Computed values

With GGA-PBE, we obtain for In$_{2}$Pt (space group I4/mcm, no. 140) (on the lattice of PtTl2) (remark: doubtful) a D(E) averaged from about 0.2 eV below to about 0.2 eV above E$_{F}$ of 0.362 states/eV per atom. Calculations on Nb$_{5}$ZrCN$_{5}$ (space group P3m1, no. 156) (at 8 GPa) with GGA-PBEsol yield an atomic volume of 10.5 Å^3/atom. With HSE06@PBE, we obtain for MgCdZn2O4 (space group P3m1) (-1.5% biaxial strain in the (0001) plane, other dimensions held) a calculated lowest direct bandgap of 1.840 eV. Calculations on ordered Mg$_{0.4}$Cd$_{0.2}$Zn$_{0.4}$Te (space group Imm2, no. 44) with GGA-PBEsol yield a v$_{t}$ (polycrystal) of 1.784 km s⁻¹ and a Debye temperature derived from elastic moduli of 189.2 K. With GGA-PBE, we obtain for L10 PdPt (-1% biaxial strain in the (001) plane) a D(E) averaged from about 0.2 eV below to about 0.2 eV above E$_{F}$ of 1.791 states/eV per atom. With r²SCAN, we obtain for ZrLi$_{2}$F$_{6}$ (space group P$\bar{3}$1m, no. 162) a calculated energy gap of 7.47 eV. With GGA-PBEsol, we obtain for NbW$_{2}$RuO$_{8}$ (space group Cmmm, no. 65) (+4.5% uniaxial strain along [001], other dimensions held) an average nearest-neighbour interatomic distance of 1.997 angstrom, a minimum distance from O to its nearest neighbors of 1.966 angstrom and a longest O–X distance (X = first-shell neighbor) of 2.105 angstrom. Calculations on NbCuBr2F (space group P2/m) with r²SCAN yield a mass density of 5.416 g/cc, an average nearest-neighbour interatomic distance of 2.355 angstrom, a cell length a of 4.101 angstrom, a lattice parameter b of 3.302 angstrom, a cell parameter along the c axis of 7.848 angstrom and an angle between the a and c axes of the conventional cell of 104.7 deg. Calculations on ordered ZnIn$_{0.5}$Al$_{1.5}$O$_{4}$ (space group Cm, no. 8) (-3% biaxial strain in the (100) plane) with GGA-PBE yield a cell length a of 17.62 angstrom, a lattice parameter b of 3.084 angstrom, a cell parameter along the c axis of 5.380 angstrom, a mass density of 5.191 g/cc, an average nearest-neighbour interatomic distance of 1.909 angstrom and a minimum distance from Al to its nearest neighbors of 1.773 angstrom. Calculations on Al$_{6}$PAs$_{5}$ (space group P3m1, no. 156) with GGA-PBEsol yield a directional harmonic mean hole mass ⟨1/m$_{h}$*⟩⁻¹ of 0.256 m_e. With PET-OMat-S (machine-learned potential), we obtain for ordered Sn$_{0.2}$Si$_{0.3}$Ge$_{0.5}$ (space group C2, no. 5) a polycrystalline shear modulus in the Voigt-Reuss-Hill approximation of 41.01 GPa and a Young's modulus (Voigt–Reuss–Hill average) of 99.69 GPa. Calculations on ZnBe$_{5}$O$_{6}$ (space group Cm, no. 8) with HSEsol yield a calculated lowest direct bandgap of 6.511 eV.